formula & case & theory & IAO charge on Ag [e] & mean intrinsic atomic orbital charge per ethylenediamine ligand [e] & highest IAO charge on any H atom [e] \\
\hline
aqueous species Ag(C2H8N2)2⁺ & roughly tetrahedral, singlet, ligand bound by 4 amine N; ligand, in any protonation state: ethylenediamine & ωB97M-V/SMD//B3LYP-D4 with no outer waters & 0.65 & 0.18 & 0.317 \\